Calculated properties

| Crystal | Space group | Functional | Average volume per atom [Å³/atom] |
|---|---|---|---|
| FeNi₄Pt₄ | I4/mmm | r2SCAN | 13.0 |